First-principles data

AgMn(PO4)2 [C2/m] was studied in r²SCAN+U, where its V/N equals 12 A^3/atom. Within r²SCAN, Pt₃AuBe₂ [P4/mmm, No. 123] is found to have a V/N of 13 A^3/atom. LaNiRh2B [P4/mmm] was studied in r²SCAN, where its optical absorption per unit volume of a small spherical particle in water between 400 and 700 nm equals 12 μm²/μm³ and its optical absorption per unit volume of a small spherical particle in water between 700 and 1350 nm equals 2.8 μm²/μm³. Within r²SCAN, Mg2Ag3Zn2 [C2/m] is found to have an occupation n_4d per Ag atom of 9.9, a centre of gravity of the occupied Ag 4d states with respect to the Fermi energy of -5.37 eV, an occupation n_3d per Zn atom of 10 and a centre of gravity of the occupied Zn 3d states with respect to the Fermi energy of -7.81 eV.